Substitutional Sb on the Ga site in GaAs (gallium arsenide) (defect charge of +2) was studied in HSE06 (remark: from a small supercell, whose images affect the defect strongly), where its d(Sb–As) for the 4 closest As atoms equals 2.60 Å and its k_stretch(Sb–As) for the 4 nearest As atoms equals 6.7 eV/Å².

Within HSE06, substitutional Sb on the Al site in AlAs (aluminum arsenide) (neutral charge state) (remark: from a small supercell, whose images affect the defect strongly) is found to have a d(Sb–As) for the 4 closest As atoms of 2.73 Å.